magnesium tin oxide MgSnO2 (No. 11), (010) face, t_film = 3.5 Å by DFT-r2SCAN => electron affinity 2.73 eV
BN (F-43m), (110) surface, 3.8 Å film by DFT-PBEsol => electron affinity 5.88 eV; vs observed: BN (cubic, F-43m): electron affinity = -0.3 eV
indium gallium arsenide InGa2As3 (No. 156), (11-20) face, t_film = 8.2 Å by DFT-PBEsol => electron affinity 3.98 eV
Lu2Si2O7 (No. 12), (110) face, t_film = 15.9 Å by DFT-HSE06 => electron affinity 2.04 eV
ordered CuGa0.5Al0.5O2 (No. 164), (10-10) face, t_film = 12.6 Å by DFT-r2SCAN => electron affinity 3.75 eV
ordered Ga0.5Al0.5As0.5Sb0.5 (No. 156), (11-20) face, t_film = 8.4 Å by rSCAN => electron affinity 3.92 eV
indium gallium arsenide In2GaAs3 (No. 156), (11-20) face, t_film = 4.3 Å by DFT-PBE => electron affinity 3.66 eV
β-Si3N4 (P63/m), (0001) surface, 5.9 Å film by PW91 => electron affinity 3.98 eV; vs observed: Si3N4 (amorphous): electron affinity = 2.1 eV
tin zinc selenide SnZnSe2 (No. 160), sheet, 1 monolayer by DFT-r2SCAN (remark: doubtful) => electron affinity 4.99 eV
ordered Mo0.5W0.5Se2 (No. 12), sheet, 2-layer by HSE06@PBE => electron affinity 3.49 eV
GeTe, (10-10) film, about 7 Å thick, with sulfur in place of the outermost tellurium by r2SCAN+SOC => electron affinity 4.71 eV
aluminum arsenide AlAs, (110) film, about 14 Å thick, with nitrogen in place of the outermost arsenic by DFT-r2SCAN => electron affinity 4.43 eV
ordered Ga0.8Al0.2P (No. 44), (100) face, t_film = 7.8 Å by PBE+D3 => electron affinity 4.11 eV
Ga8Se5Te2S, sheet by HSE06@PBE => electron affinity 3.52 eV
gallium aluminum oxide GaAlO3, (100) film, film thickness ~12 Å, plane indexed on the ordered lattice by r2SCAN+D3(BJ) => electron affinity 3.28 eV
ordered BiSbS1.5Te1.5, sheet by revPBE (remark: doubtful) => electron affinity 5.00 eV